{"compound": "AgF6MnNa", "space_group": "P4_2nm", "method": "r2SCAN", "maximum atom-resolved spin moment [μB]": 2.940}
{"compound": "rhombohedral barium titanium oxide", "method": "PBE0", "calculated min. direct gap [eV]": 4.888, "expt.": "BaTiO3 (tetragonal, P4mm): smallest direct gap 3.05 eV (single crystal, 298 K, from k^2 extrapolation, optical absorption edge)"}